Calculated properties

formula & functional & result \\
\hline
orthorhombic AlGaN$_{2}$(110) [wurtzite (10-10)] covered by trigonal PtSe$_{2}$(0001) & r2SCAN+rVV10 & minimum interfacial distance 2.56 Å; interfacial dipole -0.0347 eV \\
Fm-3m TiN(100) on Fm-3m NaI(100) & r2SCAN+rVV10 & minimum interfacial distance 2.75 Å; interfacial dipole 0.0395 eV \\
cubic GaP(110) covered by hexagonal WB$_{2}$(0001) & r2SCAN+rVV10 & minimum interfacial distance 2.43 Å; interfacial dipole 0.298 eV \\
monoclinic Ga$_{2}$O$_{3}$(100) covered by cubic NiAl(110) & r2SCAN+rVV10 & minimum interfacial distance 1.94 Å; interfacial dipole 0.859 eV \\
hexagonal GaN(11$\bar{2}$0) covered by hexagonal ZrTe(10$\bar{1}$1) & r2SCAN+rVV10 & minimum interfacial distance 2.12 Å; interfacial dipole -1.07 eV \\
cubic C(111) covered by hexagonal Hf(10$\bar{1}$0), coincidence cell 2 & r2SCAN+rVV10 & minimum interfacial distance 2.15 Å \\
P-421c Pd4Se(100) on R-3c InF3(0001), fit 2 & r2SCAN+rVV10 & minimum interfacial distance 2.08 Å; interfacial dipole -1.51 eV \\
monoclinic HfO$_{2}$(10$\bar{1}$) covered by hexagonal PtSb(10$\bar{1}$0) & r2SCAN+rVV10 & minimum interfacial distance 1.98 Å; interfacial dipole -0.000575 eV \\
cubic AlSb(100) covered by orthorhombic NiSb$_{2}$(101), coincidence cell 2 & r2SCAN+rVV10 & minimum interfacial distance 2.36 Å; interfacial dipole 0.0353 eV \\
orthorhombic AlGaN$_{2}$(100) [wurtzite (11-20)] covered by hexagonal Nb$_{2}$AlC(0001) & r2SCAN+rVV10 & minimum interfacial distance 2.17 Å; interfacial dipole 0.654 eV \\
Pm-3m BaNbO3(111) on R-3c GaF3(0001), fit 2 & r2SCAN+rVV10 & minimum interfacial distance 1.98 Å; interfacial dipole -2.93 eV \\
tetragonal CaWO$_{4}$(001) covered by tetragonal In(001) & r2SCAN+rVV10 & minimum interfacial distance 2.70 Å; interfacial dipole 0.205 eV \\
cubic K$_{2}$O(111) covered by hexagonal Ti$_{2}$InN(0001) & r2SCAN+rVV10 & minimum interfacial distance 3.40 Å; interfacial dipole 2.69 eV \\
SiO$_{2}$(100) [P4$_{1}$2$_{1}$2] covered by cubic Fe(110) & r2SCAN+rVV10 & minimum interfacial distance 2.02 Å \\
cubic ZnS(111)A covered by rhombohedral Sb(0001), coincidence cell 2 & r2SCAN+rVV10 & minimum interfacial distance 3.09 Å; interfacial dipole -0.244 eV \\
hexagonal Si$_{3}$N$_{4}$(10$\bar{1}$0) covered by rhombohedral Sb(0001) & r2SCAN+rVV10 & minimum interfacial distance 2.11 Å; interfacial dipole -0.935 eV \\